{"compound": "BaSrHf2O6", "space_group": "I-42m, no. 121", "method": "PBEsol", "remark": "without LO-TO splitting", "top zone-centre optical mode [cm^-1]": 802}
{"compound": "BaCoMnGe2", "space_group": "Fdd2, no. 43", "method": "SevenNet-0 (machine-learned potential)", "remark": "without LO-TO splitting", "top zone-centre optical mode [cm^-1]": 241}
{"compound": "CuGaSSe", "space_group": "P3m1", "method": "PBE", "remark": "without LO-TO splitting", "top zone-centre optical mode [cm^-1]": 268}
{"compound": "ordered Ga0.2Al0.8N", "space_group": "C2/m, no. 12", "method": "PBE", "remark": "without LO-TO splitting", "top zone-centre optical mode [cm^-1]": 722}